Computed values

According to rev-vdW-DF2, the reaction HCOOH* → CHOH* + O* on Rh(111) precovered with 9.9 CO per nm² (1.01 nm² cell) (remark: this method missed its lab check on clean surfaces' barriers; the barrier may be too high, as the path starts above the reactants' lowest state; the clean surface's value is doubtful) has a change in transition-state energy from the clean surface, with both energies relative to the gas of 0.80 eV.

According to r²SCAN+rVV10//rev-vdW-DF2, SiF on Mo(110) (surface cell area 1.12 nm²) (remark: at best metastable in rev-vdW-DF2) has an adsorbate formation energy, averaged over all adsorbates at 14.3/nm², with respect to HF(g), SiH4(g) and H2(g) of -2.14 eV.

According to DD-RSH-CAM, gallium-site barium (Ba_Ga) in indium gallium zinc oxide (ZnInGaO4) in R3m (remark: a lower state may be missing; the host's gap may be too wide; this method missed its lab check) has a (0/1-) defect level above the top of the valence band of 2.53 eV and a (0/1-) defect level below the bottom of the conduction band of 1.93 eV.

According to RPBE, indium phosphide (InP) in F-43m ((111)[11-2] shear loading, all other σij = 0) has a τ_true(γ = 21%) of 3.50 GPa, a τ_true(γ = 24.5%) of 3.80 GPa, a τ_true(γ = 28%) of 4.04 GPa, a τ_true(γ = 31.5%) of 4.24 GPa, a τ_true(γ = 35%) of 4.38 GPa and a τ_true(γ = 38.5%) of 4.41 GPa.

At the DD-RSH-CAM level, molybdenum at an interstitial site (Mo_i) in zircon-type hafnium silicate (remark: a lower state may be missing; this method missed its lab check) shows a highest stable charge state of 6 e and a minimum stable charge state of -4 e.

According to RPBE on r²SCAN geometries, Al-for-Ni substitution in amorphous Zr61Ni39 (site-averaged) (remark: the same calculation in r2SCAN missed its lab check; a learned potential made the glass; some hops differ from the host atom's; only 2 sites gave a value; sites were chosen for an easy hop of the host's atom) has a ΔQ relative to Ni self-diffusion (ΔEm − Eb, vacancy mechanism, Eb > 0 for attraction) of 0.05 eV.

According to r²SCAN + Boltzmann transport with a constant mean free path, the Rh-Sn compound RhSn2 in Cmce (r2SCAN-optimized geometry with lattice parameters b < c < a) (remark: this method missed its lab check; so anisotropic that a polycrystal's value can lie far from the mean) has a 295 K ordinary Hall coeff. (low field, B along a, − for electrons, + for holes) of -0.829 ×10⁻¹⁰ m³/C, an ordinary RH (B ∥ b, B → 0, 295 K) of 11.9 ×10⁻¹⁰ m³/C, a normal Hall coefficient at 295 K in a weak magnetic field parallel to c (negative for n-type conduction) of 8.65 ×10⁻¹⁰ m³/C and a directionally averaged low-field Hall coefficient R0 at T = 295 K of 6.58 ×10⁻¹⁰ m³/C.

At the detailed balance with unit sticking on r²SCAN+rVV10//rev-vdW-DF2 level, CH3OH adsorbed on the silicon-terminated (021) face of the C49 polymorph of TiSi2 (a axis shortest, b axis longest) (remark: the same calculation in rev-vdW-DF2 missed its lab check on binding energies) shows a lg(k_des/s⁻¹) at T = 200 °C of 10.4, a lg(k_des/s⁻¹) at T = 300 °C of 11.3 and a lg(k_des/s⁻¹) at T = 400 °C of 11.9.

According to r²SCAN, fluorine impurity at the CSL Σ3 (112)[1-10] symmetric tilt boundary in face-centred cubic iridium (0.72 nm² per solute atom) (remark: only its sign was checked against measurements) has a Rice-Wang change in work of separation per solute atom, solute at its most stable site on either fracture surface (negative if embrittling) of -3.58 eV and a change in work of separation per unit area (solute at its most stable site on either fracture surface) of -0.79 J m⁻².

At the r²SCAN+rVV10 level, CHF3 adsorbed on hydroxylated α-quartz SiO2(0001) with 9.7 geminal OH groups per nm² (molecular adsorption, coverage 0.70 nm⁻²) (remark: this method missed its lab check) shows an E_ads (negative for stable adsorption) of -0.28 eV.

At the r²SCAN with HSE06 band edges level, K on Zr's site in ZrO2 in P42/nmc (remark: the host's gap may be too narrow; the carriers probably lie mostly on the host's atoms) shows a (1-/3-) defect level above the top of the valence band of 1.71 eV and a (1-/3-) defect level below the bottom of the conduction band of 4.00 eV.

At the ωB97M-V//ωB97X-D3(BJ) level, gaseous SiH3(NiPr2) (name: (diisopropylamino)silane (DIPAS)) shows a N 2p contribution to the hole orbital after ionisation without geometry relaxation of 69 %, a C 2p contribution to the hole orbital after ionisation without geometry relaxation of 15 %, a H 1s contribution to the hole orbital after ionisation without geometry relaxation of 11 % and a root-mean-square (RMS) radius of the orbital from which the electron is removed in vertical ionization of 1.7 angstrom.

According to HSE06 ΔSCF on r²SCAN+rVV10 geometries, a surface Ge atom (bonded to 3 Ge, and to Si of the adsorbate; 0.5 Å below the adsorbate-free surface's top heavy atom) beside reacted SiCl4 (split into Cl3Si (on Ge) and Cl (on Ge)) on bare Ge(100) p(2×2) surface with tilted dimers (coverage = 0.78/nm2) (remark: its lab check passed, but had no case like this; a 3p hole stands in for the 3d one; other products may be lower) has a Ge 3d5/2 core ionization energy (relative to the vacuum level of the surface with no adsorbate, calibrated using one experimental peak) of 33.98 eV and a ΔEB(Ge 3d5/2) relative to the substrate line of 0.16 eV.

According to ωB97X-D3(BJ), the transition state of the gas-phase ligand exchange Cu(dmap)2 + AlH3 → CuH(dmap) + AlH2(dmap) (doublet path; dmap: 1-dimethylamino-2-propoxide) has a breaking Cu–N bond length of 2.10 angstrom, a MBO of the breaking Cu–N bond of 0.57, a breaking Al–H bond length of 1.71 angstrom, a MBO of the breaking Al–H bond of 0.57, a Cu···H separation in the nascent bond of 1.75 angstrom and a Mayer bond order of the forming Cu-H bond of 0.44.

According to r²SCAN, interstitial lithium diffusion in sapphire (alumina) (path: the lowest for long-range travel within one plane, charge +1) (remark: a rival form or path lies close; not checked against measurements) has a migration volume ΔVm = ∂Em/∂P of 6.2 Å^3, a rate of change of the diffusion barrier with equibiaxial tensile strain in the (001) plane of -132 meV/%, a smallest signed change in migration barrier per unit tensile strain over all orientations, uniaxial stress along [100] of -81 meV/% and a largest (most positive) strain coefficient of the migration energy among orientations, under uniaxial tension along [100] of -18 meV/%.

At the PBEsol level, anatase TiO2 with 1 Sn for Ti in 16 formula units (stress-free, space group P-4m2, the ideal anatase cell's axes a ≤ b, single domain at 0 K and fixed strain) (remark: the same calculation in r2SCAN+rVV10 missed its lab check) shows a large-signal εr (E ∥ b, ±1 MV/cm) of 60.9, an electric-field-induced polarisation in the b direction under 1 MV/cm of 5.30 μC/cm2 and a stored energy density U under an electric field of 1 MV/cm along b of 2.63 J/cm³.

According to PBE0-D3(BJ) on r²SCAN+rVV10 geometries, the reaction Si-C + H2 → Si-H + H-C of one molecule with one Si-C bond in amorphous SiOCN with 11% H (modelled as Si40O40N18C10H14) (at one 1.83 Å bond picked as typical, with the attacked Si bonded to 1 O, 1 N and 2 C, and the leaving C to 4 Si at angles of 105°, 107° and 117° to the bond) (remark: the same calculation in r2SCAN+rVV10 missed its lab check on reaction energies; the glass is a bond-switching model) has a ΔE_rxn (vs. free molecule + empty glass, negative = favourable) of 0.69 eV.

At the RPBE//r²SCAN+rVV10 level, the reaction Cl* + H* → HCl(g) (recombinative desorption) at neighbouring atoms of two dimers in one row (Si-Cl and Si-H) on otherwise clean silicon(001)-2×1, strained by +3.0% in-plane (2.51 nm² surface cell) (remark: not checked against measurements; a bare dimer is flat rather than buckled in some state; on this stretched face a flat dimer may be lower) shows a reaction energy to the separated products of 2.32 eV, a pre-desorption reaction energy (to adsorbed products) of 2.17 eV and a desorption energy of the gaseous product of 0.15 eV.

According to PBEsol on r²SCAN+rVV10 geometries, a proton bound to O at the head-to-tail 90° domain wall on (101) in tetragonal PbTiO3 (q = +1, defect site (0.5, 0.5, 0) in the nonpolar parent cell, 89 Å² of wall per defect) (remark: not checked against measurements; the periodic cell distorts the wall's potential step; uncorrected for its images' field, which can attract the wall) has a defect–domain-wall binding energy (positive = attractive) of 0.130 eV and a magnitude of ΔE between the domains on either side of the wall of 0.014 eV.

According to r²SCAN ΔSCF, an O atom (neighbours Ga at 1.82 Å (which has 4 O), Zn at 1.98 Å (4 O), Zn at 1.99 Å (4 O); 2.93 Å from the defect) at an O vacancy holding one H (charge -1; as H on metal; the missing O was bonded to 1 In, 1 Ga and 2 Zn; nearest metals Zn at 1.6 Å, In at 1.6 Å, Zn at 2.1 Å, Zn at 2.4 Å and Ga at 2.9 Å) in amorphous mixed oxide of indium, gallium and zinc in the atomic proportions 1:1:4 (remark: not checked against measurements; a learned potential made the glass; it may ionize in a larger cell; metals trap two of the electrons, and in HSE06 such forms are almost never as stable as charge +1; without the cell's charged background, about 0.2 eV higher per unit of positive charge) has a core-electron binding energy shift ΔCEBE of O 1s from the O mean in the defect-free film of 0.19 eV.

According to r²SCAN+rVV10, one HF molecule in amorphous organosilicate dielectric (SiCOH) averaging 0.33 methyl groups per silicon atom (simulated as Si30C10O55H30) (bottleneck of one cell, d(center–nearest atom) = 2.5 Å in the unperturbed host, guest–host d_min = 2.26 Å for H···O) (remark: the glass is a bond-switching model; a lower path may be missing) has a hop distance over the barrier of 2.3 angstrom, a net displacement of the most displaced host atom in the barrier-crossing event of 0.3 angstrom, a single-hop migration barrier from the shallower site (coarser settings) of 0.14 eV and a single-hop migration barrier from the deeper site (coarser settings) of 0.21 eV.

According to PBE0-D3(BJ) on r²SCAN+rVV10 geometries, the reaction B-O + HCl → B-Cl + H-O of one molecule with one B-O bond in amorphous Si28B6P4O75 (BPSG, 3 B : 2 P : 14 Si) (at a single typical bond 1.38 Å long, where the attacked boron has 3 B–O bonds and the leaving oxygen has 1 O–B and 1 O–P bonds 142° apart) (remark: not checked against measurements; the glass is a bond-switching model) has an E(pre-reaction complex) − E(empty glass) − E(free molecule) of -0.15 eV.

According to transition-state theory on r²SCAN+rVV10, one triplet O2 molecule in hydrogenated amorphous silicon carbide (SiC:H) with 42% H (modelled as Si40C44H60) (at one cell's bottleneck, in a ring of 9 Si and 9 C atoms, centred 1.55 Å from the nearest atom of the undisturbed glass, closest contact O to H 1.79 Å) (remark: not checked against measurements; the glass is a bond-switching model; the search can miss sites where the gas takes an electron or reacts; uncertain by an order of magnitude or more; a real film may be far more permeable) has a cell-specific log10 permeability (mol/(m s Pa), dilute gas, T = 25 °C) of -42.3, a cell-specific log10 permeability (mol/(m s Pa), dilute gas, T = 200 °C) of -32.3 and a cell-specific log10 permeability (mol/(m s Pa), dilute gas, T = 400 °C) of -27.2.

According to CCSD(T)//PBE0-D3(BJ), the gas-phase reaction Si(NMe2)3(SH) → Si(NMe2)3 + SH (remark: not checked against measurements) has a bond dissociation enthalpy at 298 K of 396.8 kJ mol⁻¹.